Calculated properties

in-diffusion of F at N-terminated ε-TaN(10-11) (1.2 F atoms/nm², from its most stable site on the surface to that up to 2.15 Å deep) was studied in r²SCAN+rVV10 + harmonic transition-state theory on rescaled rev-vdW-DF2 geometries and vibrations (remark: not checked against measurements; rough, as the saddle is mainly a motion of other atoms; the saddle leads to a state with a displaced host atom), where its log₁₀(k/s⁻¹) at 200 °C equals -40.6, its log₁₀(k/s⁻¹) at 300 °C equals -31.4 and its log₁₀(k/s⁻¹) at 400 °C equals -24.9. Within r²SCAN ΔSCF, the tellurium–carbon complex (Te_As–C_As) in GaAs (charge 0, atom: C with 4 Ga at 2.02 to 2.05 Å, part of the defect) (remark: such values missed their lab check; one k-point can split like atoms by about 0.3 eV) is found to have a ΔE_B(C 1s) relative to C_As (q = -1) of 0.28 eV, an initial-state C 1s binding-energy shift with respect to the C_As defect with charge -1 of 0.28 eV and a final-state contribution to the C 1s core-level shift relative to C on the As site in charge state -1 of 0.00 eV. The reaction AlMe2(OiPr) → AlMe(OiPr)* + Me* (dissociative adsorption) on bare Ta(110) (1.23 nm² cell) was studied in RPBE//r²SCAN+rVV10 (remark: not checked against measurements), where its E_ads before reaction (negative = bound) equals -1.25 eV, its ΔE_rxn from the separated reactants to the product equals -1.72 eV and its ΔE_rxn from the separated reactants to the product, at the most favourable site found equals -1.61 eV. An O atom (neighbours Ga at 1.84 Å (which has 4 O), Ga at 1.91 Å (5 O), In at 2.22 Å (5 O); 2.49 Å from the defect) at an O vacancy (charge 0; the missing O was bonded to 1 In and 2 Ga; nearest metals Ga at 1.5 Å, In at 1.9 Å, Ga at 2.4 Å, Ga at 3.3 Å and Ga at 3.7 Å) in amorphous indium gallium zinc oxide with an atomic ratio of In:Ga:Zn = 2:3:1 (1 eV broadening, energy scale calibrated to ZnO's measured peak) was studied in r²SCAN with half a core hole (remark: such values missed their lab check; a learned potential made the glass), where its E_onset (O K-edge, σ = 0.25 Mb) equals 532.05 eV, its normalized first moment of the O K-edge XAS spectrum over 528–548 eV equals 538.79 eV, its E_peak (O K-edge XAS, peak 1 of 2) equals 534.3 eV and its O K-edge XAS peak position (peak 2 of 2) equals 539.1 eV. Within rev-vdW-DF2, the band of the Si-O stretch of OH bonded to Si (mixed with the bend of OH bonded to Si; the lower in wavenumber of 2 such; 2 modes per cell) at the reacting site after the step O-H* + SiMe3(OEt) → O-SiMe2(OEt)* + CH4 on SiO2(101) (α-cristobalite, 4.9 single silanols/nm²) (1.6 nm² cell) (remark: not checked against measurements; the product may have lower forms) is found to have an IR band intensity per simulation cell (electric field along the surface normal) of 210 km/mol. Within HSE06, substitutional osmium on the silicon site in 4H-SiC (4H polytype, charge -1, spin 1/2, on the hexagonal site of Si, about Cs symmetry, nucleus: C with 4 Si at 1.88 to 1.90 Å, 4.77 Å from the atom with the most spin, mean of 2 alike) is found to have a principal ¹³C hyperfine coupling constant of smallest magnitude of 24.7 MHz, an A(¹³C) principal value (second largest in magnitude) of 24.7 MHz, a ¹³C hyperfine tensor eigenvalue with the largest absolute value of 28.6 MHz and a core contribution to A_iso(¹³C) of -0.80 MHz. V_O near the a-SiO2/β-Ga2O3(010) interface (1.5 Å into the amorphous SiO2 from interface 1, at a site bonded to 2 Si) was studied in HISS (remark: one site in one model; shallow levels aren't counted; includes a wider rearrangement of the stack), where its stable charge state at E_F = VBM of β-Ga2O3 equals 2 e and its stable charge state q for E_F at conduction-band minimum of β-Ga2O3 equals 0.00 e. Within r²SCAN+rVV10//rev-vdW-DF2, (CH3)2NNH2* → CH3N(CH2)NH2* + H* on Mo(110) already carrying 10.7 × 10¹⁴ F adatoms/cm² (1.12 nm² cell) (remark: the same calculation in rev-vdW-DF2 missed its lab check on clean surfaces' barriers; the layer has a lower arrangement that the search missed; the barrier may be too high, as the path starts above the reactants' lowest state; the layer rearranges into a higher form than its reference, and a lower one may exist; any barrier to entering the layer is left out) is found to have an E_TS relative to the gas-phase reactant of -1.35 eV. Within ωB97M-V/SMD//B3LYP-D4, the aqueous reaction with reactants NH2OH and SiH3(GeH3) and products SiH2(GeH3)(ONH2) and H2 (undissociated molecules at 1 mol/L in pure water, no explicit solvent) (remark: checked against only a few measurements) is found to have a Δ_rG(25 °C) of -40.8 kJ/mol and an electronic energy difference ΔE_el (products minus reactants) of -40.5 kJ/mol. Within r²SCAN + defect scattering theory, the vacancy–nitrogen complex (V_Al–N_i) in YAl3 [P63/mmc] (in a hole beside the vacant site) (remark: not checked against measurements) is found to have an average residual resistivity per at.% over crystal directions, dilute limit of 61.7 μΩ cm per at.%, a dρ_0,a/dc (c → 0) of 80.0 μΩ cm per at.% and a c-axis residual resistivity per atomic percent in the dilute limit of 24.9 μΩ cm per at.%. Within RPBE//rev-vdW-DF2, the reaction Co(acac)2(g) + 5 SiH2Cl2(g) → CoSi2(s) + 3 SiCl2(g) + 3 C2H2(g) + 4 CO(g) + 7 H2(g) + 4 HCl(g) (acac: acetylacetonate) (remark: this method missed its lab check, putting depositions too far uphill) is found to have a reaction energy from total electronic energies of 17.05 eV, a reaction free energy ΔG(T = 200 °C, p_i = 1 bar for each gas) of 5.23 eV, a reaction free energy ΔG(T = 300 °C, p_i = 1 bar for each gas) of 3.12 eV and a reaction free energy ΔG(T = 400 °C, p_i = 1 bar for each gas) of 1.01 eV. Within r²SCAN molecular dynamics, one impact of a neutral 5 eV O atom on (100) face of TiN with no adsorbed species (incident along the normal, aimed at a point 0.1 Å from the highest Ti atom, on a line that passes 0.10 Å from Ti 0.2 Å below the top and 0.10 Å from N 2.2 Å below the top, slab at 0 K, depths below the host's highest atom, negative above it) (remark: one trajectory, not a mean) is found to have a projectile–nearest-atom separation at 43.3 fs of 3.16 angstrom. Within HISS, Ge on Si's site next to Se on Si's site in diamond cubic Si [Fd-3m] (net spin 0 μB at charge +2 and 1 μB at charge +1) (remark: such values missed their lab check) is found to have an E_rel (q = +2, from the q = +1 geometry) of 0.04 eV, a Huang–Rhys factor S for relaxation in charge state +2 from the geometry of charge state +1 of 1.4, an effective mode energy in charge state +2, one-dimensional +2/+1 configuration coordinate of 26 meV, an E_rel (q = +1, from the q = +2 geometry) of 0.03 eV, a Huang–Rhys factor S for relaxation in charge state +1 from the geometry of charge state +2 of 1.3 and an effective mode energy in charge state +1, one-dimensional +2/+1 configuration coordinate of 24 meV. The 36 Ga atoms in amorphous indium gallium zinc oxide with an atomic ratio of In:Ga:Zn = 1:3:2 (defect-free, quenched sample 8) was studied in r2SCAN (remark: not checked against measurements; a learned potential made the glass), where its average initial-state Ga 1s binding energy shift of the 29 atoms coordinated by 4 O, relative to the average over all Ga atoms equals 0.02 eV and its average initial-state Ga 1s binding energy shift of the 7 atoms coordinated by 5 O, relative to the average over all Ga atoms equals -0.07 eV. An added C atom (bonded to 3 C at 1.55 to 1.57 Å; 2.3 Å into the 4H-SiC from the interface) at C on Si's site (charge -1; spin moment 1 μB; 2.3 Å into the 4H-SiC from the interface) in a stack of SiO2 on (1-100) 4H-SiC was studied in HSE06 ΔSCF (remark: atoms' shifts narrowly missed their lab check; one small model of the interface; the mean of any spin-split line; includes a move of the unpaired electrons, which photoemission may not show), where its C 1s XPS chemical shift from the mean binding energy in the defect-free 4H-SiC interior equals 1.46 eV. Within binary-encounter-Bethe (BEB) theory on G0W0 levels//ωB97X-D3(BJ), gaseous Ni(CO)2(CNMe) (name: dicarbonyl(methyl isocyanide)nickel) (remark: not checked against measurements) is found to have a total ionization cross section at an incident electron energy of 8 eV of 0.153 Å², a total ionization cross section at an incident electron energy of 10 eV of 0.808 Å², a total ionization cross section at an incident electron energy of 12 eV of 1.42 Å², a total ionization cross section at an incident electron energy of 15 eV of 2.52 Å², a total ionization cross section at an incident electron energy of 20 eV of 5.57 Å² and a total ionization cross section at an incident electron energy of 30 eV of 10.6 Å².